1. hexagonal Pd₃Ga in P6₃/mmc, #194, (30-31) facet: r2SCAN meta-GGA surface energy 1.36 J/m²
2. monoclinic Na₃LiSn₂O₆ in C2/m, #12, (131) facet: r2SCAN meta-GGA surface energy 0.84 J/m²
3. orthorhombic NbSi in Cmcm, #63, (112) facet: r2SCAN meta-GGA surface energy 1.78 J/m²
4. kyanite (Al₂SiO₅), (100) facet: r2SCAN meta-GGA surface energy 1.27 J/m²
5. Rb8PdI6 in Pm-3m, (210) surface: r2SCAN+rVV10 (remark: perhaps lowered by a distortion) surface energy 0.25 J/m²
6. tetragonal PbTiO₃ in P4mm, #99, (001) facet: r2SCAN meta-GGA surface energy 0.68 J/m²
7. cubic ZrTaOs₂ in Fm-3m, #225, (111) facet: r2SCAN meta-GGA surface energy 2.38 J/m²
8. rhombohedral TaNb₃O₆ in R-3, #148, (10-11) facet: r2SCAN meta-GGA surface energy 1.07 J/m²
9. tetragonal MnGe₂O₆ in P4₂/mnm, #136, (211) facet: r2SCAN+U surface energy 1.41 J/m²
10. triclinic Hf₂Ta₄Rh₇Sb₇ in P1, #1, (100) facet: r2SCAN meta-GGA surface energy 1.66 J/m²
11. orthorhombic SrHf₂O₅ in Amm2, #38, (001) facet: r2SCAN meta-GGA surface energy 1.16 J/m²
12. rhombohedral Ba₈Pt₃Bi₃ in R3, #146, (10-11) facet: r2SCAN+rVV10 surface energy 0.61 J/m²